We ran r²SCAN on vacant O site near the boundary between non-crystalline Al₂O₃ and non-crystalline InGa₃Zn₂O₈ (2.6 Å from interface 1 in a-InGa₃Zn₂O₈, coordinated by 1 Ga and 2 Zn) (remark: one site in one model; one charge is only metastable; the glass itself may hold the carrier; includes a wider rearrangement of the stack; not converged with the cell's size; a lower structure may be missing; the same calculation in HSE06 missed its lab check) and found that its transition level above valence band of amorphous InGa3Zn2O8 (+2/+1) is 2.27 eV and its transition level above valence band of amorphous InGa3Zn2O8 (+2/0) is 1.74 eV.